Calculated properties

[r2SCAN meta-GGA] Ni2Rh (P21/m, monoclinic): ⟨q_Bader⟩(Ni) = 0.12 e, ⟨q_Bader⟩(Rh) = -0.23 e
[r2SCAN meta-GGA] BaSrAuSi3 (Fmmm): ⟨q_Bader⟩(Ba) = 1.27 e, ⟨q_Bader⟩(Sr) = 1.39 e, ⟨q_Bader⟩(Au) = -1.17 e, ⟨q_Bader⟩(Si) = -0.50 e
[r2SCAN meta-GGA] K2NaCo(CN)6 (P21/c): ⟨q_Bader⟩(K) = 0.90 e, ⟨q_Bader⟩(Na) = 0.90 e, ⟨q_Bader⟩(Co) = 1.01 e, ⟨q_Bader⟩(C) = 0.86 e, ⟨q_Bader⟩(N) = -1.48 e
[r2SCAN meta-GGA] LaP2Pt2Sr (P63/mmc, hexagonal): ⟨q_Bader⟩(Sr) = 1.45 e, ⟨q_Bader⟩(La) = 1.72 e, ⟨q_Bader⟩(Pt) = -0.90 e, ⟨q_Bader⟩(P) = -0.69 e
[r2SCAN meta-GGA] Mn6GeSi (P4/mmm): ⟨q_Bader⟩(Mn) = 0.22 e, ⟨q_Bader⟩(Ge) = -0.70 e, ⟨q_Bader⟩(Si) = -0.62 e
[r2SCAN+rVV10] C26H28N6O4S2 (P-1, triclinic): ⟨q_Bader⟩(C) = 0.28 e, ⟨q_Bader⟩(H) = 0.12 e, ⟨q_Bader⟩(O) = -1.29 e, ⟨q_Bader⟩(N) = -1.31 e, ⟨q_Bader⟩(S) = 1.28 e
[r2SCAN meta-GGA] Rh2Pt9Au (P4/mmm): ⟨q_Bader⟩(Rh) = 0.33 e, ⟨q_Bader⟩(Pt) = -0.08 e, ⟨q_Bader⟩(Au) = 0.03 e
[r2SCAN meta-GGA] Mg2Rh3Sn2 (R-3m, rhombohedral): ⟨q_Bader⟩(Mg) = 1.55 e, ⟨q_Bader⟩(Rh) = -1.31 e, ⟨q_Bader⟩(Sn) = 0.41 e
[r2SCAN+U+rVV10] MnIn2I4 (P21/m): ⟨q_Bader⟩(Mn) = 1.14 e, ⟨q_Bader⟩(In) = 0.67 e, ⟨q_Bader⟩(I) = -0.62 e
[r2SCAN meta-GGA] Au4Ba3 (Cmcm, orthorhombic): ⟨q_Bader⟩(Ba) = 1.26 e, ⟨q_Bader⟩(Au) = -0.95 e
[r2SCAN meta-GGA] BrH2O6RbSe2Zn (P2/c, monoclinic): ⟨q_Bader⟩(Rb) = 0.89 e, ⟨q_Bader⟩(Zn) = 1.32 e, ⟨q_Bader⟩(H) = 0.64 e, ⟨q_Bader⟩(Se) = 2.06 e, ⟨q_Bader⟩(Br) = -0.67 e, ⟨q_Bader⟩(O) = -1.16 e
[r2SCAN meta-GGA] AsMn2Ni3 (R-3m, rhombohedral): ⟨q_Bader⟩(Mn) = 0.77 e, ⟨q_Bader⟩(Ni) = -0.34 e, ⟨q_Bader⟩(As) = -0.52 e